r2SCAN+rVV10 gives MgO(111) (hydroxylated, initial bridging OH: 13.1 nm⁻², OH replaced by F: 3.3 nm⁻²) (0.92 nm² surface cell) (remark: from a provisional projection) an initial-state average ICOHP of the back bonds to O left unbroken, for surface Mg that gains 1 added F neighbors of -1.42 eV and an ICOHP_avg,after of retained Mg–O back bonds for surface Mg coordinated by 1 added F of -1.42 eV.
r2SCAN+rVV10 predicts that hydroxylated monoclinic ZrO2(001), with 7.5 bridging OH per nm², after replacing 1.9 OH per nm² by Cl (1.07 nm² cell) (remark: from a provisional projection) has an initial-state average ICOHP of the back bonds to O left unbroken, for surface Zr that gains 1 added Cl neighbors of -4.35 eV and an ICOHP_avg,after of retained Zr–O back bonds for surface Zr coordinated by 1 added Cl of -4.42 eV.
r2SCAN+rVV10 predicts that initially bare α-MoO3(010), after replacing 3.1 O per nm² by S (1.29 nm² cell) (remark: from a provisional projection; the slab may be too thin) has an initial-state average ICOHP of the back bonds to O left unbroken, for surface Mo that gains 1 added S neighbors of -5.58 eV and an ICOHP_avg,after of retained Mo–O back bonds for surface Mo coordinated by 1 added S of -5.67 eV.
r2SCAN+rVV10 predicts that initially bare tetragonal SrTiO3(001), TiO2-ended, after adsorbing 9.9 HCl per nm² (1.21 nm² cell) (remark: a rebuilt layer, which a real surface needn't reach; from a provisional projection) has a mean pre-modification ICOHP of the unbroken back bonds to O for a lifted surface Sr atom that binds 5 added Cl of -0.63 eV and a bond-averaged ICOHP after modification between a lifted surface Sr bound to 5 added Cl and the O neighbours to which it is still back-bonded of -0.35 eV.